We ran DFT-r2SCAN on $\mathrm{Bi_{Ge}}$ (site 1 of 3) in PdPtGe in P1 (1 out of 9) and found that its substitution energy is 1.34 eV.
We ran DFT-PBE on Si substituting for B in CuBS2 in I-42d (1 in 8) (remark: doubtful: it includes the strain energy of another functional's geometry) and found that its substitution energy is 1.72 eV.
When S substituting for I in a sheet of ZnI2 (1 in 24) is calculated with DFT (LDA) (remark: doubtful: it includes the strain energy of another functional's geometry), the substitution energy is 1.54 eV.
When $\mathrm{Te_{I}}$ in AgI in I4/mmm (-0.8% (001) epitaxial strain, dopant fraction 1/16) is calculated with DFT-PBE (remark: doubtful: it includes the strain energy of another functional's geometry), the substitution energy is 1.01 eV.
We ran WC on N substituting for Ge in GeSi7 in R3 (1 in 4) (remark: doubtful: it includes the strain energy of another functional's geometry) and found that its substitution energy is 0.00 eV.
When $\mathrm{Cl_{O}}$ in La$_6$In$_2$CO in P4/mmm (1 out of 4) is calculated with DFT-PBE, the substitution energy is 3.01 eV.
We ran DFT (LDA) on Se substituting for F in BaCaF2Cl2 in P4mm (1 in 8) and found that its substitution energy is 6.41 eV.
When $\mathrm{Ge_{Bi}}$ (6-fold site) in LaBi$_2$FeO$_6$ in R3 (1 out of 6) is calculated with DFT-PBEsol, the substitution energy is 0.18 eV.
We ran DFT-PBE on $\mathrm{N_{S}}$ (site 1 of 2) in ordered SnS$_{1.5}$Te$_{0.5}$ in Ima2 (1 out of 12) (remark: doubtful) and found that its substitution energy is 2.24 eV.
When $\mathrm{Li_{Mg}}$ in Mg$_2$Sc in P6$_3$/mmc (1 out of 16) is calculated with DFT-PBEsol, the substitution energy is 0.17 eV.
We ran PET-OMat-S (machine-learned potential) on $\mathrm{Fe_{Mn}}$ in MnS in R$\bar{3}$m (1 out of 14) and found that its substitution energy is 0.72 eV.
We ran DFT-PBE on V substituting for Zr in cubic SrZrO3 in Pm-3m (1 in 8) (remark: doubtful) and found that its substitution energy is 3.39 eV.
We ran PW91 on $\mathrm{S_{Sb}}$ (site 2 of 2) in Ga$_4$Sb$_3$Bi in P$\bar{4}$m2 (1 out of 12) (remark: doubtful: it includes the strain energy of another functional's geometry) and found that its substitution energy is -0.15 eV.
When a vanadium atom occupying a Ti lattice site in Ti$_2$MnCo in Fm$\bar{3}$m (1 out of 16) is calculated with rSCAN (remark: doubtful: it includes the strain energy of another functional's geometry), the substitution energy is 0.62 eV.
We ran PET-OMat-S+D3(BJ) (machine-learned potential) on $\mathrm{Se_{Cl}}$ (2-fold site) in HfCl$_4$ in P$\bar{1}$ (1 out of 24) and found that its substitution energy is 3.01 eV.
When $\mathrm{Zr_{In}}$ in InHF$_2$ in P4/mmm (1 out of 8) is calculated with DFT-r2SCAN (remark: doubtful: it includes the strain energy of another functional's geometry), the substitution energy is -3.67 eV.
When Sb substituting for Te in Cs2TeI6 in Fm-3m (1 in 4) is calculated with DFT-r2SCAN, the substitution energy is -0.36 eV.
We ran MACE-MPA-0 (machine-learned potential) on $\mathrm{Ge_{Si}}$ in ZnSiPAs in Cc (1 out of 8) and found that its substitution energy is 0.28 eV.
When $\mathrm{Sb_{S}}$ (3-fold site) in a sheet of Bi$_2$S$_3$ (1 out of 18) is calculated with DFT-PBEsol, the substitution energy is 1.90 eV.
We ran PBE+D3(BJ) on $\mathrm{N_{O}}$ (next to 1 Al and 2 Ga) in GaAlO$_3$ in Cm (1 out of 18) (remark: doubtful: it includes the strain energy of another functional's geometry) and found that its substitution energy is 4.06 eV.
When a vanadium atom occupying a Mo lattice site in TiMoTe$_4$ in P$\bar{6}$m2 (1 out of 4) is calculated with rev-vdW-DF2, the substitution energy is 0.01 eV.
When Br substituting for Se (4-fold site) in Ba2Fe4S3Se3 in Amm2 (1 in 6) is calculated with DFT-PBEsol (remark: doubtful), the substitution energy is 1.84 eV.
We ran PET-OMat-S (machine-learned potential) on substitutional iodine on the tellurium site (next to 3 V) in WVS2Te2 in P3m1 (on 1 of 8 sublattice sites) (remark: doubtful: it includes the strain energy of another functional's geometry) and found that its substitution energy is 0.09 eV.
When $\mathrm{Te_{Se}}$ (next to 4 Hg) in HgZn$_2$S$_2$Se in P3m1 (1 out of 6) is calculated with DFT-PBE, the substitution energy is 0.41 eV.